{"compound": "monoclinic zirconia", "system": "fluorine replacing oxygen next to chlorine replacing oxygen, charge 0, on the O site with 3 Zr at 2.05 to 2.16 Å, atom: F with 3 Zr at 2.16 to 2.32 Å, 5 O at 2.51 to 2.74 Å and 1 Cl at 2.59 Å, part of the defect", "method": "HSE06 ΔSCF on r2SCAN geometries", "remark": "such values missed their lab check, which had only other elements", "F 1s core-level shift with respect to F_O in the +1 charge state [eV]": -0.69}